{"formula": "amorphous mixed oxide of indium, gallium and zinc in the atomic proportions 2:1:1", "case": "O atom (bonded to 1 In and 2 Ga; 2.43 Å from the defect) at interstitial H (charge -1; as a hydroxyl; nearest metals Ga at 2.4 Å, Ga at 2.7 Å, In at 2.7 Å, Ga at 2.8 Å and Ga at 3.1 Å)", "xc": "DFT-r2SCAN", "remark": "such values missed their lab check; a learned potential made the glass; the structure isn't a minimum in HSE06; it may ionize in a larger cell; metals trap two of the electrons, and in HSE06 such forms are almost never as stable as charge +1", "quadrupole coupling C_Q of ¹⁷O [MHz]": 5.07, "field-gradient asymmetry η": 0.85}
{"formula": "a-InGaZnO₄", "case": "O atom (bonded to 2 In, 1 Ga and 1 Zn; 3.45 Å from the defect) at an O vacancy (charge 0; the missing O was bonded to 1 In and 3 Zn; nearest metals In at 1.6 Å, Zn at 1.8 Å, Zn at 2.2 Å, Zn at 2.6 Å and In at 3.2 Å)", "xc": "DFT-r2SCAN", "remark": "such values missed their lab check; a learned potential made the glass", "quadrupole coupling C_Q of ¹⁷O [MHz]": -2.22, "field-gradient asymmetry η": 0.86}
{"formula": "amorphous In-Ga-Zn oxide (In:Ga:Zn = 1:4:1)", "case": "O atom (bonded to 2 Ga and 1 Zn at 1.82 to 2.00 Å), defect-free, quenched sample 1", "xc": "r2SCAN with semicore states", "remark": "such values missed their lab check; a learned potential made the glass", "quadrupole coupling C_Q of ¹⁷O [MHz]": 5.09}
{"formula": "amorphous In-Ga-Zn oxide (In:Ga:Zn = 1:3:6)", "case": "O atom (bonded to 1 Ga and 3 Zn; 3.06 Å from the defect) at interstitial H (charge -1; as a hydroxyl; nearest metals Zn at 2.5 Å, Ga at 2.5 Å, In at 2.6 Å, Zn at 2.6 Å and Zn at 2.9 Å)", "xc": "DFT-r2SCAN", "remark": "such values missed their lab check; a learned potential made the glass; metals trap two of the electrons, and in HSE06 such forms are almost never as stable as charge +1; includes a lasting rearrangement of the glass; the sign means little, as η is near 1", "quadrupole coupling C_Q of ¹⁷O [MHz]": -2.29, "field-gradient asymmetry η": 0.92}
{"formula": "a-Ga-Zn-O (cation ratio Ga:Zn = 2:1)", "case": "O atom (bonded to 3 Ga; 2.59 Å from the defect) at an O vacancy (charge +2; the missing O was bonded to 3 Ga; nearest metals Ga at 2.2 Å, Ga at 2.2 Å, Ga at 2.8 Å, Ga at 3.3 Å and Zn at 3.4 Å)", "xc": "DFT-r2SCAN", "remark": "such values missed their lab check; a learned potential made the glass; includes a lasting rearrangement of the glass", "quadrupole coupling C_Q of ¹⁷O [MHz]": 6.54, "field-gradient asymmetry η": 0.32}
{"formula": "amorphous mixed oxide of indium, gallium and zinc in the atomic proportions 2:1:3", "case": "O atom (of a hydroxyl; neighbours Zn at 1.89 Å (which has 4 O), Zn at 2.04 Å (5 O), In at 2.30 Å (6 O); H at 0.970 Å; 0.97 Å from the defect) at interstitial H (charge +1; as a hydroxyl; nearest metals Zn at 2.3 Å, Zn at 2.4 Å, Ga at 2.5 Å, In at 2.9 Å and In at 2.9 Å)", "xc": "HSE06 on r2SCAN geometries", "remark": "such values missed their lab check; a learned potential made the glass", "quadrupole coupling C_Q of ¹⁷O [MHz]": -6.25, "field-gradient asymmetry η": 0.40}
{"formula": "a-In-Ga-O (cation ratio In:Ga = 1:1)", "case": "O atom (bonded to 1 In and 2 Ga at 1.80 to 2.24 Å), defect-free, quenched sample 3", "xc": "LAK on r2SCAN geometries", "remark": "such values missed their lab check; a learned potential made the glass; the sign means little, as η is near 1", "quadrupole coupling C_Q of ¹⁷O [MHz]": 4.24}
{"formula": "a-Ga-Zn-O (cation ratio Ga:Zn = 1:1)", "case": "O atom (bonded to 1 Ga and 2 Zn; 3.37 Å from the defect) at an O vacancy (charge 0; the missing O was bonded to 2 Ga and 2 Zn; nearest metals Ga at 1.4 Å, Ga at 1.6 Å, Zn at 2.3 Å, Zn at 2.8 Å and Zn at 2.9 Å)", "xc": "DFT-r2SCAN", "remark": "such values missed their lab check; a learned potential made the glass", "quadrupole coupling C_Q of ¹⁷O [MHz]": 3.97, "field-gradient asymmetry η": 0.25}